Calculated properties

DFT (r2SCAN) run on NaCu3Mn4O12 (space group Im-3) finished: enthalpy of formation = -1.59 eV/atom
DFT (r2SCAN) run on Pt2Ge (space group I4/mmm) finished: enthalpy of formation = -0.35 eV/atom
r2SCAN+U+rVV10 run on Co3NaO6 (space group C2/m) finished: enthalpy of formation = -1.18 eV/atom
DFT (r2SCAN) run on Ni5Pa (space group P6/mmm) finished: enthalpy of formation = -0.35 eV/atom
r2SCANh run on Pt35PbS36 (space group Pmm2) finished: enthalpy of formation = -0.60 eV/atom
DFT (r2SCAN) run on CuK3F6 (space group Ia-3) finished: enthalpy of formation = -2.50 eV/atom
r2SCAN+rVV10 run on YCs3F6 (space group Ia-3) finished: enthalpy of formation = -3.56 eV/atom
HSEsol run on C3H6B5P5O20 (space group P21) finished: enthalpy of formation = -1.95 eV/atom
DFT (r2SCAN) run on Ta7Ni3O20 (space group P2/c) finished: enthalpy of formation = -2.64 eV/atom
r2SCAN+rVV10 run on Ru2BaSi (space group Cmcm) finished: enthalpy of formation = -0.17 eV/atom
DFT (r2SCAN) run on Ru4Pb3O13 (space group Pmma) finished: enthalpy of formation = -1.21 eV/atom
DFT (r2SCAN) run on Fe8Ga (space group R-3) finished: enthalpy of formation = -0.06 eV/atom